B2GP-PLYP-D3(BJ)//ωB97X-D3(BJ) predicts that the gas-phase ion-pair formation e⁻ + Cu(Me-amd)2 → Cu(Me-amd)⁺ + Me-amd⁻ + e⁻ (Me-amd: N,N'-dimethylacetamidinato) (remark: not checked against measurements) has a thermochemical threshold energy at 0 K of 7.59 eV. ωB97M-V//ωB97X-D3(BJ) predicts that the gas-phase dissociative ionization e⁻ + YH(OiPr)2 → Y(OiPr)2 + H⁺ + 2 e⁻ (remark: not checked against measurements) has a thermochemical threshold energy at 0 K of 16.48 eV. PBE0-D3(BJ)//ωB97X-D3(BJ) predicts that dissociative electron attachment to InCl2N(SiMe3)2 in the gas phase yielding the InCl2⁻ anion and the neutral •N(SiMe3)2 radical (hmds: bis(trimethylsilyl)amido) (remark: not checked against measurements) has a thermochemical threshold energy at 0 K of -0.03 eV. r2SCAN-D4//ωB97X-D3(BJ) gives the gas-phase dissociative ionization e⁻ + Te(NH2)(NEt2) → Te(NH2) + NEt2⁺ (rearranged) + 2 e⁻ (remark: not checked against measurements) a thermochemical threshold energy at 0 K of 6.83 eV. ωB97M-V//ωB97X-D3(BJ) gives the gas-phase ion-pair formation e⁻ + SbMe2(NEtMe) → SbMe2⁻ + NEtMe⁺ (rearranged) + e⁻ (remark: not checked against measurements) a thermochemical threshold energy at 0 K of 6.54 eV. PBE0-D3(BJ)//ωB97X-D3(BJ) predicts that the gas-phase dissociative ionization e⁻ + VH(OEt)3 → V(OEt)3⁺ + H + 2 e⁻ (remark: not checked against measurements) has a thermochemical threshold energy at 0 K of 8.47 eV. ωB97M-V//ωB97X-D3(BJ) predicts that the gas-phase dissociative electron attachment e⁻ + Ti(OMe)4(AsH3) → Ti(OMe)3(AsH3) + OCH3⁻ (remark: not checked against measurements) has a thermochemical threshold energy at 0 K of 2.48 eV. B2GP-PLYP-D3(BJ)//ωB97X-D3(BJ) predicts that the gas-phase dissociative ionization e⁻ + SbCl2(NMe2) → SbCl2 + NMe2⁺ (rearranged) + 2 e⁻ (remark: not checked against measurements) has a thermochemical threshold energy at 0 K of 8.17 eV.